The (010) surface of α-ZrSi in Pnma (7.5 Å film) was studied in GGA-PBE, where its near-Fermi-level density of states (DOS, window half-width ≈ 0.2 eV) equals 0.459 states/eV per atom.
Within GGA-PBE, a film, in (110) orientation, of Al1 Co1 (about 10 Å thick, with Ti for the outermost Al) is found to have a near-Fermi-level density of states (DOS, window half-width ≈ 0.2 eV) of 0.973 states/eV per atom.
Within GGA-PBE, the (111) surface of fluorite-type CoSi2 in Fm-3m (9.2 Å film) is found to have a near-Fermi-level density of states (DOS, window half-width ≈ 0.2 eV) of 0.662 states/eV per atom.
Within RPBE, a film, in (001) orientation, of In1 Te1 (about 9 Å thick) is found to have a near-Fermi-level density of states (DOS, window half-width ≈ 0.2 eV) of 0.418 states/eV per atom.
Within PBEsol+U, the (11$\bar{2}$0) face of O1 Ti1 in No. 187 (4.2 Å film) is found to have a near-Fermi-level density of states (DOS, window half-width ≈ 0.2 eV) of 1.084 states/eV per atom.
Within LDA, the (1 1 1) face of Pb3 Y1 in No. 221 (8.5 Å film) (remark: doubtful) is found to have a near-Fermi-level density of states (DOS, window half-width ≈ 0.2 eV) of 0.451 states/eV per atom.
A 2D sheet of Mo1 Re1 S2 Se2 in No. 12 (1 layer) was studied in PBE+D3(BJ), where its near-Fermi-level density of states (DOS, window half-width ≈ 0.2 eV) equals 0.482 states/eV per atom.
The (100) surface of LaPt2GeSi in P4/nmm (6.5 Å film) was studied in PW91, where its near-Fermi-level density of states (DOS, window half-width ≈ 0.2 eV) equals 0.638 states/eV per atom.
Within r2SCAN+rVV10, the (1 0 0) face of Bi1 Ga1 Ir1 Ni1 in No. 31 (7.8 Å film) is found to have a near-Fermi-level density of states (DOS, window half-width ≈ 0.2 eV) of 0.508 states/eV per atom.
Cr2 In1 in No. 139 was studied in GGA-PBEsol, where its near-Fermi-level density of states (DOS, window half-width ≈ 0.2 eV) equals 0.905 states/eV per atom and its Fermi-surface average of v$_F$ equals 2.871 10⁵ m/s.
Within GGA-PBE, Ge1 Si5 W3 in No. 8 (remark: doubtful) is found to have a near-Fermi-level density of states (DOS, window half-width ≈ 0.2 eV) of 0.099 states/eV per atom.
A film, in (001) orientation, of Co1 Fe1 (about 8 Å thick ({110} on the underlying cubic axes), with Cu for the outermost Fe) was studied in GGA-PBEsol, where its near-Fermi-level density of states (DOS, window half-width ≈ 0.2 eV) equals 0.795 states/eV per atom, its spin polarization P close to the Fermi level equals -53.49 % and its maximum site-projected spin moment equals 2.550 μB.
The (1 0 0) face of Nb1 O4 Ti1 in No. 119 (7.9 Å film) was studied in GGA-PBE (remark: doubtful), where its near-Fermi-level density of states (DOS, window half-width ≈ 0.2 eV) equals 0.274 states/eV per atom.
Within r2SCAN+D4, the (111) surface of fluorite-type LaH2 in Fm-3m (9.7 Å film) is found to have a near-Fermi-level density of states (DOS, window half-width ≈ 0.2 eV) of 0.203 states/eV per atom.
The (100) surface of AgAl6 in C2/m (8.7 Å film) was studied in GGA-PBE, where its near-Fermi-level density of states (DOS, window half-width ≈ 0.2 eV) equals 0.397 states/eV per atom.
Within GGA-PBE, the (10$\bar{1}$0) face of α-Ta$_2$C (8.1 Å film) is found to have a near-Fermi-level density of states (DOS, window half-width ≈ 0.2 eV) of 0.833 states/eV per atom.
The (010) surface of TiIrSi2 in P21/m (6.0 Å film) was studied in r²SCAN, where its near-Fermi-level density of states (DOS, window half-width ≈ 0.2 eV) equals 0.620 states/eV per atom.
The (010) surface of TiVO4 in Cmmm (9.8 Å film) was studied in BLYP, where its near-Fermi-level density of states (DOS, window half-width ≈ 0.2 eV) equals 0.329 states/eV per atom, its spin polarization P close to the Fermi level equals 99.90 % and its maximum site-projected spin moment equals 1.338 μB.
Within PBEsol+SOC, a film, in (001) orientation, of Ge1 Rh1 (about 10 Å thick, with Si for the outermost Ge) is found to have a near-Fermi-level density of states (DOS, window half-width ≈ 0.2 eV) of 0.540 states/eV per atom.
A film, in (0001) orientation, of Ag1 Au2 (about 14 Å thick ({111} on the underlying cubic axes), with Ni for the outermost Au) was studied in GGA-PBEsol, where its near-Fermi-level density of states (DOS, window half-width ≈ 0.2 eV) equals 1.300 states/eV per atom, its spin polarization P close to the Fermi level equals -74.11 % and its maximum site-projected spin moment equals 0.588 μB.
Within rev-vdW-DF2, Mn1 Ni1 Te2 in No. 160 is found to have a near-Fermi-level density of states (DOS, window half-width ≈ 0.2 eV) of 0.474 states/eV per atom, a Fermi-surface average of v$_F$ of 4.183 10⁵ m/s, a spin polarization P close to the Fermi level of 32.67 % and a maximum site-projected spin moment of 3.244 μB.
Within GGA-PBE, the (11$\bar{2}$0) face of Al2 C1 N1 Ti4 in No. 164 (7.6 Å film) is found to have a near-Fermi-level density of states (DOS, window half-width ≈ 0.2 eV) of 0.749 states/eV per atom.
The (0 0 1) face of Ag1 Mg2 in No. 139 (10.1 Å film) was studied in GGA-PBEsol, where its near-Fermi-level density of states (DOS, window half-width ≈ 0.2 eV) equals 0.323 states/eV per atom.
The (1 1 1) face of Au1 Sn2 in No. 225 (3.9 Å film) was studied in r2SCAN+SOC, where its near-Fermi-level density of states (DOS, window half-width ≈ 0.2 eV) equals 0.542 states/eV per atom.